Computed values

Crystal, Theory, Remark, Result
hexagonal La(0001) on AgGaTe2(101), r²SCAN+rVV10 with HSE06 band edges, this method failed a lab check: a barrier's change between two metals on one substrate, Schottky barrier to the conduction band 0.15 eV; Schottky barrier to the valence band 0.91 eV
monolayer PdS2 on Ag(110), r²SCAN+rVV10 with HSE06 band edges, "this method failed a lab check: a barrier's change between two contacts, against spectra", Schottky barrier to the conduction band 0.458 eV; Schottky barrier to the valence band 1.779 eV
film of IrSn2 on Ge(111), r²SCAN with HSE06 band edges, this method failed its lab check, Schottky barrier to the conduction band 0.60 eV; Schottky barrier to the valence band 0.05 eV
Ag on AlAs(110), r²SCAN with HSE06 band edges, this method failed a lab check: a barrier's change between two contacts on one III–V crystal; this method failed a lab check: a barrier's change between two nitrides or other such compounds on Si or Ge, Schottky barrier to the conduction band 1.00 eV; Schottky barrier to the valence band 0.99 eV
CuAlO2(01−12) covered by W(110), r²SCAN+rVV10 with HSE06 band edges, -, Schottky barrier to the conduction band 1.93 eV
tetragonal zirconia-type HfO2(101) covered by V(110), r²SCAN+rVV10 with HSE06 band edges, -, Schottky barrier to the conduction band 1.99 eV
film of Zr2Si on 6H-SiC(0001), r²SCAN with HSE06 band edges, this method failed its lab check, Schottky barrier to the conduction band 1.23 eV; Schottky barrier to the valence band 1.68 eV
film of CaAg on GaN(000-1), r²SCAN with HSE06 band edges, this method failed its lab check, Schottky barrier to the conduction band 0.91 eV; Schottky barrier to the valence band 2.24 eV